DFT results

formula & theory & result \\
\hline
Fd$\bar{3}$m YRh$_{2}$ (111) grown on R$\bar{3}$m PtCoO$_{2}$ (0001) & r2SCAN+rVV10 & interfacial work of separation 5.41 J m-2; minimum distance across the interface d$_{min}$ 2.48 Å; ΔΦ (YRh$_{2}$ relative to PtCoO$_{2}$) -1.77 eV \\
P$\bar{4}$2m AgIn$_{5}$Se$_{8}$ (001) grown on Fd$\bar{3}$m ZnRh$_{2}$O$_{4}$ (100) & r2SCAN+rVV10 & interfacial work of separation 1.49 J m-2; minimum distance across the interface d$_{min}$ 2.11 Å; interface dipole 0.24 eV \\